Computed values

r2SCAN-L run on Ni2InGa2, film, in (10-10) orientation,, roughly 11 angstroms thick, using the ordered phase's crystallographic axes, outermost gallium atoms replaced by zinc finished: DOS near E_F (about ±0.2 eV) = 0.480 states/eV per atom
r²SCAN run on RuAgCu2 [P3m1, No. 156], (11-20) facet, 5.3 Å thick layer finished: DOS near E_F (about ±0.2 eV) = 0.569 states/eV per atom, spin polarization ratio near the Fermi energy = 7.98 %, maximum site-projected spin moment = 0.392 μ_B
HSE12s run on LaZn5Ga2 [Immm, No. 71] finished: DOS near E_F (about ±0.2 eV) = 0.247 states/eV per atom
v2-sregTM run on Pd4Au4Bi [I4/mmm, No. 139], (100) facet, 8.7 Å thick layer finished: DOS near E_F (about ±0.2 eV) = 0.504 states/eV per atom
HSE run on ZrNiGe [P63mc, No. 186], (10-10) facet, 10.6 Å thick layer finished: DOS near E_F (about ±0.2 eV) = 0.269 states/eV per atom
GGA-PBEsol run on VSn [P6/mmm, No. 191], (10-11) facet, 7.6 Å thick layer (remark: doubtful: the average over energy may be far from the value at the Fermi level itself, and can even change the other way) finished: DOS near E_F (about ±0.2 eV) = 0.896 states/eV per atom
GGA-PBEsol run on TiCoAl2, film, in (11-20) orientation,, roughly 8 angstroms thick, using the ordered phase's crystallographic axes, outermost aluminum atoms replaced by gallium finished: DOS near E_F (about ±0.2 eV) = 1.027 states/eV per atom, spin polarization ratio near the Fermi energy = -15.86 %, maximum site-projected spin moment = 1.089 μ_B
HSE12s run on Au4Ag4Sn [I4/mmm], (110) surface, 6.3 Å film (remark: doubtful) finished: DOS near E_F (about ±0.2 eV) = 0.342 states/eV per atom